Calculated properties

Within r²SCAN+D3(BJ)-ATM, C1 Cl6 Ga4 O1 in R3m, No. 160 (at 1 GPa) is found to have a calculated bandgap of 2.91 eV.
Within r2SCAN, Ca1 Cu1 H1 P1 in P6$_{3}$mc, No. 186 is found to have a ΔE$_{f}$ of -0.61 eV atom⁻¹.
Within HSE06, Bi1 O7 Sc3 in Cmcm, No. 63 is found to have a calculated smallest valence-to-conduction band gap at the same k-point of 3.167 eV.
Within LDA, ilmenite-type ZnGeO3 in R-3 is found to have a harmonic average of the effective mass of holes over crystal directions of 2.263 mₑ.
Rb3KCu2As2 in Pm (on the lattice of Rb3KCu2P2) was studied in r2SCAN, where its harmonic average of the effective mass of holes over crystal directions equals 2.014 mₑ.
Within MACE-MPA-0+D3(BJ) (machine-learned potential), Al5 As2 N3 in C2, No. 5 is found to have a ΔE$_{f}$ of -0.88 eV atom⁻¹.
rutile VO2 in P42/mnm (-0.75% uniaxial strain along [110]) was studied in LDA, where its mean density of states in a window of roughly ±0.2 eV centred on E$_{F}$ equals 0.564 states/eV per atom, its degree of spin polarisation around E$_{F}$ equals 74.90 % and its largest local spin magnetic moment μ$_{spin}$ equals 0.956 μ_B.
Al6 Cu1 in C2/m, No. 12 (at 15 GPa) was studied in PBEsol, where its cell volume per atom equals 13.6 Å³ per atom.
Within TPSS, As1 Mg2 Na2 P1 in P$\bar{4}$m2, No. 115 is found to have a cell volume per atom of 22.4 Å³ per atom.
Mg1 Pd5 Sn1 in P4/mmm, No. 123 was studied in PBEsol, where its cell volume per atom equals 16.6 Å³ per atom.
Within LDA, Ga1 Ir1 Ru1 Zn1 in F$\bar{4}$3m, No. 216 (+2% biaxial strain in the (110) plane) is found to have a mean density of states in a window of roughly ±0.2 eV centred on E$_{F}$ of 0.973 states/eV per atom and an average electron speed at the Fermi level of 4.193 10⁵ m/s.
Bi2 Sr3 in R$\bar{3}$, No. 148 was studied in PET-MAD-S 1.6 (machine-learned potential), where its elastic tensor component C$_{44}$ equals 17.37 GPa, its Poisson's ratio ν$_{H}$ in the Hill approximation equals 0.223, its polycrystalline longitudinal elastic wave velocity v$_{l}$ equals 2.962 km s⁻¹, its transverse wave speed c$_{T}$ in a polycrystalline solid equals 1.769 km s⁻¹ and its Θ$_{D}$ (elastic) equals 169.5 K.
CoGe2 in P42/mnm (+1% biaxial strain in the (001) plane) was studied in AM05, where its cell volume per atom equals 16.4 Å³ per atom.
Within SevenNet-l3i5 (machine-learned potential), Fe1 Hf1 Hg4 in F$\bar{4}$3m, No. 216 is found to have a cell volume per atom of 21.7 Å³ per atom.
Ga2 In2 Se3 Te3 in Cm, No. 8 was studied in AK13, where its electron band mass equals 0.27 mₑ.
LaCuAg3Si2 in Amm2 (-1.5% biaxial strain in the (001) plane) was studied in vdW-DF2, where its mean density of states in a window of roughly ±0.2 eV centred on E$_{F}$ equals 0.333 states/eV per atom.